* SnO (tin(II) oxide), 2D form, biaxially strained in plane by +0.8%: WC computed direct band gap 2.862 eV
* Sc2Se3 [Pnma], +2% biaxial strain in the (100) plane, other dimensions held: BLYP computed direct band gap 0.430 eV; vs measured: unstrained Sc2Se3 (Fddd): band gap 2.13 eV
* ordered Nb0.5Ta0.5Si [Amm2, #38]: PET-OMAD-S (machine-learned potential) Voigt–Reuss–Hill shear modulus 55.74 GPa, VRH Young's modulus 151.0 GPa, Poisson's ratio (Hill) 0.354, polycrystalline P-wave velocity 5.318 km s⁻¹, v_t (polycrystal) 2.525 km s⁻¹, Θ_D (elastic) 337.9 K
* ordered MoSe0.5Te1.5 [P3m1, #156]: optB88-vdW average volume per atom 25.7 A^3/atom